Computed values

low-density non-crystalline InGaZnO$_4$ (mass density 5.24 g/cm³), Ga atom (with a share of the trapped electrons; neighbours O at 1.93, 2.02 and 2.05 Å; nearest metal Zn at 2.47 Å; 1.67 Å from the defect) at an O vacancy holding one H (charge -1; as H on metal; the missing O was bonded to 2 Ga and 1 Zn; nearest metals Zn at 1.5 Å, Ga at 1.7 Å, Ga at 2.1 Å, In at 3.3 Å and In at 3.8 Å) by HSE06 ΔSCF on r2SCAN geometries (remark: not checked against measurements; a learned potential made the glass; metals trap two of the electrons, and in HSE06 such forms are almost never as stable as charge +1; without the cell's charged background, about 0.2 eV higher per unit of positive charge) → ΔBE(Ga 2p) relative to the Ga mean in the defect-free film -0.55 eV